SrAl₂TiO₆ (strontium aluminum titanium oxide) (R32, no. 155)
functional: r2SCAN meta-GGA
ΔH_f: -3.12 eV atom⁻¹

NaLaTi₂O₆ (sodium lanthanum titanate) (P4/mmm, no. 123)
functional: DFT (PBEsol)
ΔH_f: -3.13 eV atom⁻¹